DFT results

tetragonal Ni5PdAl2 [I4/mmm] | PET-OMat-S (machine-learned potential) | elastic constant C44 112.2 GPa | isotropic Poisson ratio (VRH) 0.318 | longitudinal sound speed in the polycrystalline material 5.923 km s⁻¹ | speed of sound (shear waves, polycrystal) 3.061 km s⁻¹ | Debye temperature from elastic wave velocities 446.8 K
tetragonal ordered Mo0.5W0.5Ir2In [P4/mmm] | PET-OMat-S (machine-learned potential) | elastic constant C44 74.99 GPa | isotropic Poisson ratio (VRH) 0.328 | longitudinal sound speed in the polycrystalline material 4.584 km s⁻¹ | speed of sound (shear waves, polycrystal) 2.318 km s⁻¹ | Debye temperature from elastic wave velocities 306.1 K